Simulation summary

transition-state theory on optB88-vdW//r2SCAN+rVV10 (no better than guessing on published processes) gives the initial uptake of MoOCl4 with no inhibitor on bare Mo(110) versus amorphous Al2O3 with 7.2 F per nm² (precursor at 10 Pa) (remark: r2SCAN+rVV10 missed its lab check on sticking probabilities; first steps on ideal surfaces, not a film's selectivity; one patch of a glass that a learned potential made; the limits are for a further step that takes 1 s or no time; the slab has a lower form; this approach missed its lab check on selectivity; uptake on Mo(110) may be too high) a lower limit of log10 of the uptake rate on Mo(110) over that on fluorinated Al2O3 (250 °C) of 0.3, a lower limit of log10 of the uptake rate on Mo(110) over that on fluorinated Al2O3 (400 °C) of 1.2, a lower limit of log10 of the uptake rate on Mo(110) over that on fluorinated Al2O3 (550 °C) of 1.9, a upper limit of log10 of the uptake rate on Mo(110) over that on fluorinated Al2O3 (250 °C) of 9.3, a upper limit of log10 of the uptake rate on Mo(110) over that on fluorinated Al2O3 (400 °C) of 11.4 and a upper limit of log10 of the uptake rate on Mo(110) over that on fluorinated Al2O3 (550 °C) of 12.7.